Simulation summary

At the HSE06 level, Al_Zn–Cu_Zn in wurtzite ZnO (P6_3mc) (charge +1, spin 1/2, about Cs symmetry, nucleus: Zn with 4 O at 1.96 to 1.97 Å, 3.28 Å from the atom with the most spin, mean of 2 alike) (remark: the isotropic part lacks core polarization) shows an isotropic part of the zinc-67 hyperfine coupling of -1.25 MHz and a ⁶⁷Zn anisotropic hyperfine constant b (A∥ = a + 2b) of 0.18 MHz.